Within HSE06-D3(BJ)//r²SCAN+rVV10, the reaction O-TaCl4* + H2O → O-TaCl3(OH)* + HCl (co-reactant's ligand exchange; following O-H* + TaCl5 → O-TaCl4* + HCl; the grafted Ta is bonded to one O and one OH of the surface) on amorphous InGaZnO4 with 6.9 OH per nm² (1.16 nm² cell) (remark: r2SCAN+rVV10 missed its lab check on barriers; a higher saddle may lie on the way; one patch of a glass that a learned potential made; other bonds change too) is found to have an activation barrier (from the adsorbed state) of 1.24 eV and an overall barrier (largest rise from any state to a later one, desorption included) of 1.27 eV.
a polar o-phase (Pca21) ZrO₂ (111) film with 2 layers of metal ions and vacuum on both sides (polar along c, each face carrying 4 H₂O per 46 Å² surface cell) was studied in r²SCAN+rVV10 (remark: not checked against measurements; some molecules are loosely bound and turn easily; sensitive to the arrangement of H), where its vacuum level at the polarization's positive face minus that at its negative face equals -0.30 eV and its change in ionisation energy from the bare film (from the bulk band edge, mean of both faces) equals -1.32 eV.
TiO(OH)₄²⁻ (aq) (distorted square-based pyramidal, singlet spin state) was studied in B3LYP-D4/C-PCM with no outer waters, where its highest harmonic wavenumber equals 3808 cm-1.
Within PBE0-D3(BJ) on r²SCAN+rVV10 geometries, the reaction Si-O + H2 → Si-H + H-O of one molecule with one Si-O bond in HfSiO₄ (amorphous) (lowest value found among bonds of this type) (remark: the same calculation in r2SCAN+rVV10 missed its lab check on reaction energies; a learned potential made the glass; the search is unsure in glasses with a metal; the attacked bond doesn't fully break) is found to have a reaction energy (from the free gas and the empty glass, negative if favourable) of 0.06 eV.
A Zn atom (bonded to 5 O at 1.94 to 2.35 Å) in a-In-Zn-O (cation ratio In:Zn = 1:1) (quenched sample no. 3, free of defects) was studied in LAK on r²SCAN geometries (remark: such values missed their lab check; a learned potential made the glass), where its quadrupole coupling C_Q of ⁶⁷Zn equals -21.1 MHz.
An O atom (bonded to 1 In and 2 Ga; 2.49 Å from the defect) at interstitial H (charge -1; as a hydroxyl; nearest metals Zn at 2.3 Å, Ga at 2.4 Å, Zn at 2.9 Å, In at 2.9 Å and Ga at 3.0 Å) in amorphous 1:2:1 indium-gallium-zinc oxide was studied in r2SCAN meta-GGA (remark: not checked against measurements; a learned potential made the glass; metals trap two of the electrons, and in HSE06 such forms are almost never as stable as charge +1; includes a lasting rearrangement of the glass; without the cell's charged background, about 0.2 eV higher per unit of positive charge; with the core hole its sign may differ), where its initial-state O 1s binding-energy shift (relative to its element's mean in the defect-free film) equals -0.22 eV and its initial-state O 1s binding-energy shift (relative to the same atom without the defect) equals -0.24 eV.
Within ωB97M-V/SMD//B3LYP-D4 with 12 explicit outer waters, [Ga(NH₃)₂(H₂O)₄]^3+ + NH₃ <=> [Ga(NH₃)₃(H₂O)₃]^3+ + H₂O (aqueous) (remark: this method missed its lab check; the method's mean absolute error on like measurements is 1.8 log units) is found to have a log10 of the binding constant at 25 °C of 3.6 and a standard Gibbs energy of reaction at 25 °C of -20.7 kJ/mol.
Within RPBE//r²SCAN+rVV10, the reaction H* + H* → H2(g) (recombinative desorption) at two bonded surface atoms (Ga-H and P-H) on otherwise clean In₀.₅Ga₀.₅P(110) surface (1.36 nm² surface cell) (remark: r2SCAN+rVV10 missed its lab check on barriers; a higher saddle may lie on the way; one random arrangement of the alloy) is found to have an activation barrier of 1.52 eV and a reverse barrier (from the adsorbed products) of 1.38 eV.
Within transition-state theory on optB88-vdW//r²SCAN+rVV10, MoOF4 adsorbed on a full inhibitor layer of butanethiol (bound by BuSH → C4H9S* + ½ H2; 5.6 per nm²) on pristine TiN(100) (1.78 nm² supercell) (remark: not checked against measurements; its electronic state is in doubt; the adsorbed precursor is ionized, so this holds only at about one per cell; the reference layer relaxed to a lower form; with estimated vibrations) is found to have a Arrhenius activation energy of molecular desorption (400 °C) of 0.59 eV, a log10 of the rate constant of molecular desorption in s⁻¹ (250 °C) of 10.2, a log10 of the rate constant of molecular desorption in s⁻¹ (400 °C) of 11.5 and a log10 of the rate constant of molecular desorption in s⁻¹ (550 °C) of 12.3.
CH adsorbed on Al/Co-terminated CoAl(110) was studied in rev-vdW-DF2, where its net Bader charge on the adsorbate equals -0.90 e, its work function change on adsorption (one adsorbate per 0.91 nm²) equals -0.17 eV and its highest harmonic wavenumber of the adsorbate equals 2973 cm-1.
Within rev-vdW-DF2, CH₃CH₂CH₂CH₂ adsorbed on the W(110) surface is found to have a net Bader charge on the adsorbate of -0.51 e, a work function change on adsorption (one adsorbate per 1.14 nm²) of -0.77 eV and a highest harmonic wavenumber of the adsorbate of 3016 cm-1.
Within DFT (PBEsol), the band of the scissor of CH2 bonded to two C (mixed with the antisymmetric deformation of CH3 bonded to O; antisymmetric deformation of CH3 bonded to C; 2 modes per cell) at the reacting site after the step O-H* + Si(nPr)(OMe)3 → O-Si(nPr)(OMe)2* + MeOH on (101) surface of α-cristobalite SiO₂ with 4.9 Q³ silanols/nm² (cell area 1.6 nm²) (remark: such values missed their lab check in r2SCAN+rVV10; the product may have lower forms) is found to have a harmonic wavenumber (intensity-weighted mean) of 1419 cm-1.
Within ωB97M-V/SMD//B3LYP-D4 with no outer waters, [Si(C₃H₂O₄)(OH)₃]- (solvent: water) (trigonal bipyramidal, singlet, ligand bound by 2 carboxyl O; ligand, in any protonation state: malonate) is found to have a lowest Wiberg bond order from Si to the ligand's carboxyl O of 0.43, a highest Wiberg bond order from Si to the ligand's carboxyl O of 0.55, a lowest Wiberg bond order from Si to hydroxide of 0.62 and a highest Wiberg bond order from Si to hydroxide of 0.72.
Within optB88-vdW//rev-vdW-DF2, the reaction AlHCl* → AlCl* + H* on Rh(111) (remark: the same calculation in rev-vdW-DF2 missed its lab check; a bond is so stretched that an adsorbate may be little more than its pieces) is found to have an activation barrier from the adsorbed reactant of 0.03 eV.
O2 adsorbed on Ru(10-15) was studied in rev-vdW-DF2 (remark: some starts fell apart, so it may be short-lived), where its zero-point energy change on adsorption equals 0.03 eV, its net Bader charge on the adsorbate equals -0.80 e, its work function change on adsorption (one adsorbate per 1.35 nm²) equals 0.39 eV and its highest harmonic wavenumber of the adsorbate equals 586 cm-1.
gaseous AsH2(OSiMe3)⁺ (doublet, cation of: (trimethylsiloxy)arsine) was studied in ωB97X-D3(BJ), where its Hirshfeld charge on the As atom equals 0.63 e, its Hirshfeld charge on each lone H on the central As equals 0.08 e, its Hirshfeld charge on the trimethylsiloxo ligand equals 0.21 e, its Hirshfeld spin population on the As atom equals 0.61, its Hirshfeld spin population on each lone H on the central As equals 0.07 and its Hirshfeld spin population on the trimethylsiloxo ligand equals 0.25.